1. parallel bilayer of BN in Ab Ab stacking, under a normal load of 2 GPa, stacking sequence read from the bottom, uppercase = anion: r2SCAN+rVV10 (remark: not checked against measurements) energy (enthalpy) relative to Ab Bc stacking 46.31 meV per unit cell, van der Waals gap (distance between facing atomic planes) 3.400 Å